According to r2SCAN+rVV10, the band of the Mo-H stretch of MoH bonded to three Cl and O (one mode per cell) at the reacting site after the step O-MoCl4* + SiH4 → O-MoHCl3* + SiH3Cl (earlier: MoCl5 binds at O-H and loses Cl as HCl) on α-cristobalite SiO$_2$(101) with a single-silanol density of 4.9 nm⁻² (simulation cell of 1.6 nm²) (remark: not checked against measurements; noisy force constants; the product may have lower forms) has an infrared intensity (per cell, field normal to the surface) of 4.9 km/mol.